DFT results

r2SCAN predicts that YCuAuGa<sub>2</sub> (P4/nmm, #129) has a reflectance (450 nm) of 49 %, a reflectance (550 nm) of 54 %, a reflectance (633 nm) of 66 % and a reflectance (650 nm) of 67 %. r2SCAN gives Pd8GaAs2 (Immm) a reflectance (450 nm) of 53 %, a reflectance (550 nm) of 60 %, a reflectance (633 nm) of 59 % and a reflectance (650 nm) of 59 %. r2SCAN predicts that Co<sub>3</sub>Rh (Pm-3m, #221) has a reflectance (450 nm) of 63 %, a reflectance (550 nm) of 67 %, a reflectance (633 nm) of 64 % and a reflectance (650 nm) of 64 %. r²SCAN + SOC predicts that Bi5Al3Br12 (R-3c) has a valence spin splitting of 0.00 meV, a valence spin splitting coefficient α of 0.00 eV Å, a conduction spin splitting of 0.00 meV and a conduction spin splitting coefficient α of 0.00 eV Å. r2SCAN predicts that PbAl<sub>2</sub>Si<sub>2</sub>O<sub>8</sub> feldspar has an energy of formation of -2.9 eV/atom. r²SCAN+rVV10 shifted to the HSE06 gap gives Cs<sub>2</sub>Cu<sub>2</sub>MgBr<sub>6</sub> (C2/m, #12) a refractive index at 589 nm (perpendicular to the ab plane) of 1.88, a refractive index at 589 nm (along b) of 1.94 and a refractive index at 589 nm (along a) of 1.95. r2SCAN gives Zr<sub>4</sub>AlGeC<sub>2</sub> (P-6m2, #187) a mean interband ε2 from 800 to 2500 nm of 28. r²SCAN shifted to the HSE06 gap gives CdZnIn<sub>4</sub>O<sub>8</sub> (R3m, #160) a refractive index at 589 nm (across c) of 2.12 and a refractive index at 589 nm (along c) of 2.09.